First-principles data

Th2In(332) surface (#140) by r2SCAN => work function 3.5 eV